* YSi3 [Cmcm]: r²SCAN K_0 91 GPa
* Sc4Bi3Se [Cmmm]: r²SCAN K_0 68 GPa
* tetragonal Cu2GaAlS4 [I-4]: r2SCAN+rVV10 K_0 91 GPa
* NaSrAu2In2 [Pmn21]: r²SCAN K_0 51 GPa
* tetragonal Cu2HgSiS4 [I-42m]: r2SCAN+rVV10 K_0 85 GPa
* K2U2O7 [P21/c]: r²SCAN K_0 65 GPa
* CaBi16Ni7O48 [C2/m]: r2SCAN+U K_0 148 GPa
* monoclinic Mg2RhSi2 [C2/m]: r²SCAN K_0 102 GPa